DFT results

## polar o-phase (Pca21) HfO2 (001) film with 4 layers of metal ions and vacuum on both sides, [001] polar axis, 1×2 in-plane cell, O²⁻ excess on the positive side and deficit on the negative side of 1 each per 52 Å² cell, sides defined by the as-cut polarization
r2SCAN+rVV10 results
remark: not checked against measurements; the film left that phase as it relaxed, and what it became depends on the search
half the slab's total excess 2D stress along the 5.01 Å lattice vector (tensile positive): -1.80 N/m
surface excess stress per side of the slab, at right angles to the 5.01 Å cell axis (negative if compressive): 2.39 N/m
magnitude of the excess stress σxy per face (x along the 5.01 Å cell edge): 0.79 N/m